DFT results

PtY₂Te, (11-20) thin film, about 12 Å thick (on the ordered crystal's own axes); HSE06 (remark: doubtful: the average over energy may be far from the value at the Fermi level itself, and can even change the other way); DOS within ~0.2 eV of E_F 0.266 states/eV per atom
Pt3In in P63/mmc, (0001) surface, 9.2 Å film; r²SCAN; DOS within ~0.2 eV of E_F 1.024 states/eV per atom
PtCa₂As₂(0 0 1) surface in C2/m, #12, 9.6 Å film; r2SCAN+SOC (remark: doubtful: it includes the strain energy of another functional's geometry); surface energy σ 0.6 J/m2
RhKSe₂(10-10) surface in P-3m1, #164, 16.5 Å film; r²SCAN; electron affinity χ 3.0 eV